compound, space group, case, method, remark, result
Y₃ZnGa₂ intermetallic, I4/mmm, "(001) biaxial strain, ε = -3%", SevenNet-0 (machine-learned potential), -, strain energy per atom 8.436 meV/atom; average in-plane stress (σ_xx + σ_yy)/2 (tensile > 0) -1.904 GPa
ordered Ir₂Te₁.₂₅S₁.₇₅, P1, "(001) biaxial strain, ε = +2.4%", PBEsol, -, strain energy per atom 19.64 meV/atom; average in-plane stress (σ_xx + σ_yy)/2 (tensile > 0) 6.889 GPa
Cu₃PSe₄, Pmn2₁, "(001) biaxial strain, ε = -1%", PBEsol, -, strain energy per atom 1.869 meV/atom; average in-plane stress (σ_xx + σ_yy)/2 (tensile > 0) -1.436 GPa
YIrAgAl5, C2/m, +2% uniaxial strain along [010], SevenNet-0 (machine-learned potential), -, strain energy per atom 1.465 meV/atom; uniaxial stress (tension positive) 1.190 GPa
TaNi3, Pmmn, +1% uniaxial strain along [100], SevenNet-l3i5 (machine-learned potential), -, strain energy per atom 0.696 meV/atom; uniaxial stress (tension positive) 1.845 GPa
MnGaGe, P4/nmm, "+3.6% biaxial strain in the (001) plane, other dimensions held", rSCAN, doubtful, strain energy per atom 2.467 meV/atom; average in-plane stress (σ_xx + σ_yy)/2 (tensile > 0) 1.911 GPa
Zr₄PtCu intermetallic, I422, "(100) biaxial strain, ε = +1%", MACE-MPA-0 (machine-learned potential), -, strain energy per atom 1.370 meV/atom; average in-plane stress (σ_xx + σ_yy)/2 (tensile > 0) 1.069 GPa
delta-GaSe, P6₃mc, uniaxial strain ∥ [11̄00]: +1.2%, PET-OMAD-S+D3(BJ) (machine-learned potential), -, strain energy per atom 0.885 meV/atom; uniaxial stress (tension positive) 1.017 GPa
C4H5N3O5, P-1, +1.5% biaxial strain in the (001) plane, r²SCAN+D3(BJ), -, strain energy per atom 0.480 meV/atom; average in-plane stress (σ_xx + σ_yy)/2 (tensile > 0) 0.548 GPa
HgSe (mercury selenide), P3₂21, uniaxial strain ∥ [11̄00]: +0.8%, PBEsol, -, strain energy per atom 0.143 meV/atom; uniaxial stress (tension positive) 0.238 GPa
orthorhombic BaO₃Si, -, "-3.6% biaxial strain in (100), no Poisson relaxation", CHGNet 0.3.0 (machine-learned potential), -, strain energy per atom 17.91 meV/atom; average in-plane stress (σ_xx + σ_yy)/2 (tensile > 0) -5.108 GPa
CaF₆Si, R3̄, uniaxial strain ∥ [0001]: -1%, PBEsol, "doubtful: the pseudopotential, basis or grid may have caused an error", strain energy per atom 0.193 meV/atom